Q: What does Boltzmann equation in PET-MAD, on a structure that the potential relaxed and DFT didn't give for ordered Hg<sub>0.5</sub>Zn<sub>0.5</sub>SnP<sub>2</sub> (I-42m) (temperature: 300)?
A: The off-diagonal fraction κ<sub>OD</sub>/κ<sub>L</sub> at room temperature (phonon Boltzmann transport, MLFF) is 0.64 %, the relative contribution of four-phonon processes to the scattering of heat-carrying modes at room temperature, from the Boltzmann transport equation with a machine-learned potential is 17.9 %, the MFP below which phonons contribute 50% of κ<sub>lat</sub> at room temperature (ML potential, BTE) is 83.8 nm, the a-axis lattice thermal conductivity at room temperature (BTE, machine-learned potential) is 10.63 W/(m·K), the κ<sub>lat</sub> along the b axis at room temperature from the phonon Boltzmann equation with a machine-learned potential is 10.63 W/(m·K) and the κ<sub>L</sub> along c at room temperature (MLIP-BTE) is 7.65 W/(m·K).

Task: estimate the Boltzmann equation in PET-MAD, on a structure that the potential relaxed and DFT didn't result for Pt<sub>3</sub>B<sub>2</sub>S<sub>6</sub> (P6/m) (temperature: 300).
Answer: off-diagonal fraction κ<sub>OD</sub>/κ<sub>L</sub> at room temperature (phonon Boltzmann transport, MLFF) 0.51 %, relative contribution of four-phonon processes to the scattering of heat-carrying modes at room temperature, from the Boltzmann transport equation with a machine-learned potential 9.4 %, MFP below which phonons contribute 50% of κ<sub>lat</sub> at room temperature (ML potential, BTE) 77.0 nm, a-axis lattice thermal conductivity at room temperature (BTE, machine-learned potential) 2.29 W/(m·K), κ<sub>lat</sub> along the b axis at room temperature from the phonon Boltzmann equation with a machine-learned potential 2.29 W/(m·K) and κ<sub>L</sub> along c at room temperature (MLIP-BTE) 39.99 W/(m·K)

Q: What does Boltzmann equation in PET-MAD, on a structure that the potential relaxed and DFT didn't give for PtSiS (Pca2<sub>1</sub>) (temperature: 300)?
A: The off-diagonal fraction κ<sub>OD</sub>/κ<sub>L</sub> at room temperature (phonon Boltzmann transport, MLFF) is 0.15 %, the relative contribution of four-phonon processes to the scattering of heat-carrying modes at room temperature, from the Boltzmann transport equation with a machine-learned potential is 4.1 %, the MFP below which phonons contribute 50% of κ<sub>lat</sub> at room temperature (ML potential, BTE) is 184.6 nm, the a-axis lattice thermal conductivity at room temperature (BTE, machine-learned potential) is 40.28 W/(m·K), the κ<sub>lat</sub> along the b axis at room temperature from the phonon Boltzmann equation with a machine-learned potential is 26.80 W/(m·K) and the κ<sub>L</sub> along c at room temperature (MLIP-BTE) is 41.66 W/(m·K).

Q: What does Boltzmann equation in PET-MAD, on a structure that the potential relaxed and DFT didn't give for MgSe (P63/mmc) (temperature: 300)?
A: The off-diagonal fraction κ<sub>OD</sub>/κ<sub>L</sub> at room temperature (phonon Boltzmann transport, MLFF) is 1.27 %, the relative contribution of four-phonon processes to the scattering of heat-carrying modes at room temperature, from the Boltzmann transport equation with a machine-learned potential is 15.8 %, the MFP below which phonons contribute 50% of κ<sub>lat</sub> at room temperature (ML potential, BTE) is 43.0 nm, the a-axis lattice thermal conductivity at room temperature (BTE, machine-learned potential) is 6.12 W/(m·K), the κ<sub>lat</sub> along the b axis at room temperature from the phonon Boltzmann equation with a machine-learned potential is 6.12 W/(m·K) and the κ<sub>L</sub> along c at room temperature (MLIP-BTE) is 12.31 W/(m·K).

Q: What does Boltzmann equation in PET-MAD, on a structure that the potential relaxed and DFT didn't give for Sn<sub>3</sub>Cu<sub>3</sub>Sr<sub>3</sub>Ba<sub>3</sub>SbSe<sub>16</sub> (R3c) (temperature: 300)?
A: The off-diagonal fraction κ<sub>OD</sub>/κ<sub>L</sub> at room temperature (phonon Boltzmann transport, MLFF) is 34.87 %, the relative contribution of four-phonon processes to the scattering of heat-carrying modes at room temperature, from the Boltzmann transport equation with a machine-learned potential is 6.7 %, the MFP below which phonons contribute 50% of κ<sub>lat</sub> at room temperature (ML potential, BTE) is 34.1 nm, the a-axis lattice thermal conductivity at room temperature (BTE, machine-learned potential) is 0.54 W/(m·K), the κ<sub>lat</sub> along the b axis at room temperature from the phonon Boltzmann equation with a machine-learned potential is 0.54 W/(m·K) and the κ<sub>L</sub> along c at room temperature (MLIP-BTE) is 0.64 W/(m·K).

Q: What does Boltzmann equation in PET-MAD, on a structure that the potential relaxed and DFT didn't give for CsBaCdGaTe4 (C2/c) (temperature: 300)?
A: The off-diagonal fraction κ<sub>OD</sub>/κ<sub>L</sub> at room temperature (phonon Boltzmann transport, MLFF) is 46.50 %, the relative contribution of four-phonon processes to the scattering of heat-carrying modes at room temperature, from the Boltzmann transport equation with a machine-learned potential is 12.8 %, the MFP below which phonons contribute 50% of κ<sub>lat</sub> at room temperature (ML potential, BTE) is 8.8 nm, the a-axis lattice thermal conductivity at room temperature (BTE, machine-learned potential) is 0.30 W/(m·K), the κ<sub>lat</sub> along the b axis at room temperature from the phonon Boltzmann equation with a machine-learned potential is 0.34 W/(m·K) and the κ<sub>L</sub> along c at room temperature (MLIP-BTE) is 0.27 W/(m·K).

Q: What does Boltzmann equation in PET-OMat, on a structure that the potential relaxed and DFT didn't give for Ni<sub>6</sub>GeO<sub>8</sub> (Fm-3m) (temperature: 300)?
A: The off-diagonal fraction κ<sub>OD</sub>/κ<sub>L</sub> at room temperature (phonon Boltzmann transport, MLFF) is 4.01 %, the relative contribution of four-phonon processes to the scattering of heat-carrying modes at room temperature, from the Boltzmann transport equation with a machine-learned potential is 5.2 %, the MFP below which phonons contribute 50% of κ<sub>lat</sub> at room temperature (ML potential, BTE) is 59.6 nm, the a-axis lattice thermal conductivity at room temperature (BTE, machine-learned potential) is 10.98 W/(m·K), the κ<sub>lat</sub> along the b axis at room temperature from the phonon Boltzmann equation with a machine-learned potential is 10.98 W/(m·K) and the κ<sub>L</sub> along c at room temperature (MLIP-BTE) is 10.98 W/(m·K).

Q: What does Boltzmann equation in PET-MAD, on a structure that the potential relaxed and DFT didn't give for NaCuO2 (C2/m) (temperature: 300)?
A: The off-diagonal fraction κ<sub>OD</sub>/κ<sub>L</sub> at room temperature (phonon Boltzmann transport, MLFF) is 1.55 %, the relative contribution of four-phonon processes to the scattering of heat-carrying modes at room temperature, from the Boltzmann transport equation with a machine-learned potential is 14.9 %, the MFP below which phonons contribute 50% of κ<sub>lat</sub> at room temperature (ML potential, BTE) is 25.2 nm, the a-axis lattice thermal conductivity at room temperature (BTE, machine-learned potential) is 5.67 W/(m·K), the κ<sub>lat</sub> along the b axis at room temperature from the phonon Boltzmann equation with a machine-learned potential is 34.88 W/(m·K) and the κ<sub>L</sub> along c at room temperature (MLIP-BTE) is 7.57 W/(m·K).